## Rb2KOCl in Cmcm, (110) surface, 15.8 Å film
HSE06 results
calculated Eg (direct): 1.771 eV

## Zr4CuC2N in R-3m
SOGGA results
calculated energy band gap: 0.00 eV